Calculated properties

ZnGeO₃ in P1̄, triclinic by DFT-r2SCAN → formation energy -1.6 eV per atom
PbSi₄GeC₄ in Cm, monoclinic by DFT-PBEsol → formation energy 0.3 eV per atom
RbNa₂CuO₂ in Pnnm, orthorhombic by DFT-HSE06 → formation energy -1.1 eV per atom
Au₂GaAlSe₄ in I4̄2m, tetragonal by DFT-HSE06 → formation energy -0.5 eV per atom